Simulation summary

## Cd2Nb2O7 (Fd-3m)
r2SCAN results
compression modulus: 165 GPa

## CuGe2Sb3 (Cc)
r2SCAN results
shear modulus: 30 GPa
modulus of elasticity in tension: 76 GPa